Simulation summary

The reaction O-H* + VO(OiPr)3 → O-V(OH)(OiPr)3* (addition across a double bond) on α-cristobalite SiO₂(101) with single silanols (one OH per surface Si) at 4.9 per nm² (1.63 nm² cell) was studied in r2SCAN+rVV10, where its Bader charge of the reacting H atom at the transition state equals 0.63 e and its Bader charge of the reacting V atom at the transition state equals 2.29 e.